Task: estimate the hybrid DFT (HSE06) result for cadmium on the tin site (Cd_Sn) in tetragonal Ca3Ir4Sn4 (#121) (1/12 substitution).
Answer: substitutional energy 1.5 eV

Q: What does DFT (PBEsol) give for phosphorus on the selenium site (P_Se) (next to 1 Ba, 3 Sn and 2 Sr) in monoclinic BaSrSn2Se4 (#10) (1/16 substitution)?
A: The substitutional energy is 1.9 eV.

Task: estimate the hybrid DFT (HSE06) result for iron on the silicon site (Fe_Si) in orthorhombic Ru2Si (#62) (1/8 substitution).
Answer: substitutional energy 3.7 eV

Task: estimate the OFR2 result for gallium on the indium site (Ga_In) (site 2 of 2) in monoclinic In2Al5As5Sb2 (#8) (1/6 substitution) (remark: doubtful: it includes the strain energy of another functional's geometry).
Answer: substitutional energy -0.1 eV

Task: estimate the hybrid DFT (HSE06) result for ruthenium on the scandium site (Ru_Sc) (site 2 of 3) in B-type scandium oxide (#12) (1/12 substitution).
Answer: substitutional energy 8.0 eV

Q: What does DFT (LDA) give for iron on the tin site (Fe_Sn) in fluorite-type PtSn2 (1/16 substitution) (remark: doubtful: it includes the strain energy of another functional's geometry)?
A: The substitutional energy is 1.5 eV.

Task: estimate the DFT (PBEsol) result for Cr substituting for In in chalcopyrite AgInS2 (I-42d) (1 in 10).
Answer: substitutional energy 1.0 eV

Task: estimate the MACE-MPA-0+D3(BJ) (machine-learned potential) result for Ir substituting for Pd (6-fold site) in MgPd3O6 (Cmmm) (1 in 12).
Answer: substitutional energy -1.0 eV

Q: What does hybrid DFT (HSE06) give for silver on the copper site (Ag_Cu) in cubic LiCu2Si (#225) (1/16 substitution)?
A: The substitutional energy is 0.5 eV.

Task: estimate the DFT (r2SCAN) result for germanium on the niobium site (Ge_Nb) in cubic niobium-tin (1/24 substitution).
Answer: substitutional energy 0.2 eV

Q: What does GAM give for P substituting for S (site 3 of 3) in Cd6S5Se (P2/m) (1 in 10) (remark: doubtful: it includes the strain energy of another functional's geometry)?
A: The substitutional energy is 2.4 eV.

Q: What does DFT (r2SCAN) give for As substituting for P in Ta4CoP (P4/mcc) (1 in 4)?
A: The substitutional energy is 1.1 eV.